- tetragonal Au2ZrHfGe4 (No. 99), Ga on the Ge site (next to 4 Au and 4 Hf), on 1 of 16 sublattice sites: HSE06 density of states within about 0.4 eV of the Fermi level 0.358 states/eV per atom
- AcOBr (P4/nmm), (100) surface, 10.7 Å film: HSE12 theoretical smallest direct gap 5.075 eV
- Cu4Pd4Mn, (110)-cut slab, slab thickness of about 11 Å, indexed in the ordered cell, Cu atoms nearest the surface replaced with Zn: PBEsol magnetic moment 0.49 μB per atom
- orthorhombic Sc5PS4 (No. 71), (001) surface plane, slab thickness = 9.1 Å: HSE06 theoretical band gap 0.00 eV
- orthorhombic Al2CoMn2B2 (No. 65), (100) surface plane, slab thickness = 4.3 Å: PBEsol magnetic moment 0.71 μB per atom
- orthorhombic SnLa2O5 (No. 55), (010) surface plane, slab thickness = 9.7 Å: PBEsol theoretical smallest direct gap 2.411 eV
- tetragonal LaGe2TaO8 (No. 82), In on the Ge site (site 1 of 2), on 1 of 4 sublattice sites: PBEsol substitution energy 1.83 eV
- AcFBrI (R3m), sheet, 3 layers: rVV10 hole mass (harmonic mean over directions) 0.716 m_e
- Zr2MoB6 (P6/mmm), Sc substituting for Zr, 1 in 12: r2SCAN density of states within about 0.4 eV of the Fermi level 0.351 states/eV per atom
- Ra2ScSbO6 (Fm-3m): HSE06 theoretical widest gap near the Fermi level 5.176 eV, theoretical gap between filled and empty levels 5.176 eV
- hexagonal Al3CuY2 (No. 194), (10-10) surface plane, slab thickness = 4.8 Å: SevenNet-l3i5 (machine-learned potential) surface energy 0.92 J/m²
- SrCu4Ga4 (I4/m): HISS theoretical band gap 0.00 eV
- orthorhombic ZnPd2Pt5 (No. 55), Ag on the Pd site, on 1 of 8 sublattice sites: r2SCAN density of states within about 0.4 eV of the Fermi level 1.004 states/eV per atom
- trigonal RhLiS2 (No. 164), (10-10) surface plane, slab thickness = 6.2 Å: MACE-MPA-0 (machine-learned potential) surface energy 0.79 J/m²
- monoclinic Ti5MgN6 (No. 12), W on the Ti site (site 3 of 3), on 1 of 15 sublattice sites: vdW-DF3-opt2 (remark: doubtful: it includes the strain energy of another functional's geometry) substitution energy 3.17 eV
- monoclinic W2YbLiO8 (No. 13), N on the O site (site 1 of 4), on 1 of 32 sublattice sites: PBEsol (remark: doubtful) density of states within about 0.4 eV of the Fermi level 1.407 states/eV per atom
- Fr4RbBr5 (Immm), (100) surface, 5.1 Å film: HSE06 theoretical band gap 4.82 eV
- trigonal AlB3P2As2 (No. 156), (11-20) surface plane, slab thickness = 6.7 Å: MACE-MPA-0 (machine-learned potential) surface energy 0.65 J/m²
- M-type gadolinium tantalate, Al on the Ta site, on 1 of 4 sublattice sites: HSE06 theoretical widest gap near the Fermi level 4.212 eV, theoretical gap between filled and empty levels 1.105 eV, net spin moment of the cell 26 μB, largest spin moment on one atom 6.938 μB
- ScHfP2 (I41/amd), (110) surface, 7.4 Å film: PBEsol work function 4.08 eV
- orthorhombic Ga4PdSr (No. 63): HSE12s density of states within about 0.4 eV of the Fermi level 0.305 states/eV per atom
- tetragonal RhFeSrAs2 (No. 119), neutral Sr vacancy defect, 25-atom supercell, referenced to the pure elements: r2SCAN formation energy 2.67 eV
- rhombohedral NbZr3HfN5 (No. 160), neutral N vacancy defect (site 4 of 5), 30-atom supercell, referenced to the pure elements: r2SCAN formation energy 3.48 eV
- orthorhombic Cu2AgPS4 (No. 31), Br on the S site (site 1 of 3), on 1 of 16 sublattice sites: r2SCAN+D3(BJ)-ATM substitution energy 0.93 eV